Simulation summary

reaction Ru(cymene)(chd)* → Ru(cyclo[C(C(CH3)2)CHCHC(CH3)CHCH])(chd)* + H* on Ru(0001), chd: 1,3-cyclohexadiene, cymene: p-cymene | harmonic transition-state theory on rev-vdW-DF2 (remark: this method missed its lab check on barriers; a bond is so stretched that an adsorbate may be little more than its pieces) | log10 of the reverse reaction rate per site in s⁻¹ at unit coverages and 300 °C -9.0
gas-phase reaction AuMe3(CNMe) → AuMe3 + CNMe, CNMe: methyl isocyanide | PBE0-D3(BJ) | Au-C bond length to the leaving ligand in the reactant 1.998 Å | overall Wiberg-Mayer bond order between the leaving ligand and the rest of the complex 0.46 | relaxed force constant of the dissociating bond 197 N/m | net charge on the dissociating ligand in the undissociated reactant from Bader analysis 0.16 e | vertical electronic dissociation energy (unrelaxed fragments) 166 kJ mol⁻¹
the gas-phase dissociation HtBu-amd⁺ → (CH3)3CNHC(CH2)NC(CH3)3⁺ (rearranged) + H, parent molecule: N,N'-di-tert-butylacetamidine | ωB97M-V//ωB97X-D3(BJ) (remark: not checked against measurements) | ΔE of dissociation at 0 K 2.47 eV
(31-40)-plane 180° domain wall of wz-AlN, an IDB* broken by a kink at every 3.5 cells, which steps forward by shifting these kinks along, with both directions across the polar axis strained by +5% | r2SCAN+rVV10 | average bond length of Al in the domain interior 1.936 Å | mean bond length of Al at the wall 1.935 Å | mean Al bond length at the transition state for domain-wall motion 1.940 Å
hydrogen-occupied oxygen vacancy (one H) in a-In-Ga-Zn-O, metal atomic ratio In:Ga:Zn = 3:1:2, mean over sites, Fermi level at the conduction band minimum, against ½O2 and ½H2 | HSE06 (remark: a learned potential made the glass; not checked against measurements) | formation energy in charge state +1 2.74 eV
bare CoSi2(111) slab whose topmost trilayer is Si–Co–Si, surface Co atom (bonded to 7 Si, and to Mo of the adsorbate; 0.5 Å below the adsorbate-free surface's top heavy atom) beside intact adsorbed MoO2Cl2, coverage = 0.91/nm2 | RPBE ΔSCF on r2SCAN+rVV10 geometries (remark: its lab check passed, but had no case like this; partly dissociated, with a bond stretched by over 18%) | cobalt 2p3/2 core-electron binding energy shift (ΔCEBE) from the same level in the substrate -0.12 eV
ZrCl4 adsorbate on the (110) face of fluorinated rutile TiO2, 5.2 terminal F/nm² and 5.2 bridging F/nm², molecular adsorption, coverage 0.87 nm⁻² | r2SCAN+rVV10 (remark: the surface is metastable, as it has a lower form) | E_def,surf 1.98 eV | deformation energy of the adsorbate 1.47 eV | E_int between the deformed adsorbate and surface -4.16 eV | E_c^nl contribution to E_ads -0.47 eV | change in zero-point energy upon adsorption 0.03 eV | highest harmonic vibrational frequency of the adsorbate 397 1/cm
a-InGaZnO4 (cooled at 3 K/ps) with interstitial O, site-averaged | r²SCAN (remark: a learned potential made the glass; not checked against measurements, and a related check on crystals missed) | (0/-2) charge transition level above the VBM 0.70 eV
Mo(110) (clean surface), reaction MoO2Cl2 → MoO2Cl* + Cl* at a full inhibitor layer of butylamine (bound by BuNH2 → C4H10N* + ½ H2; 5.9 per nm²), 1.54 nm² periodic slab model | rev-vdW-DF2//r2SCAN+rVV10 (remark: not checked against measurements; the inhibitors move aside, over an unknown barrier; the top may be a constrained point on the way into the layer) | transition-state energy relative to the separated reactants 1.71 eV
H2 adsorbed on Si/Ti-terminated Ti5Si3(0001) | detailed balance with unit sticking on r2SCAN+rVV10//rev-vdW-DF2 (remark: the same calculation in rev-vdW-DF2 missed its lab check on binding energies; run without spin, with rev-vdW-DF2's change with spin added; the program warned about an electronic state) | log₁₀ of the desorption rate coefficient in s⁻¹ at 200 °C 10.5 | log₁₀ of the desorption rate coefficient in s⁻¹ at 300 °C 11.1 | log₁₀ of the desorption rate coefficient in s⁻¹ at 400 °C 11.5
bare W(110), O atom (bonded to C, and to 3 W of the surface) of intact adsorbed acetone, coverage 0.88 per nm² | RPBE ΔSCF on r2SCAN+rVV10 geometries (remark: its lab check passed, but had no case like this) | O 1s core-level binding energy relative to E_F (calibrated against one experimental peak) 531.87 eV
A-type lanthanum oxide, Rh incorporated on the La sublattice (Rh_{La}), Δμ_i = 0 for all elements, relative to the elemental phases | rev-vdW-DF2 with HSE06 band edges (remark: not checked against measurements) | formation energy ΔE_f with the Fermi level at the center of the bandgap 8.12 eV | favored charge state for the Fermi level at the gap center -2 e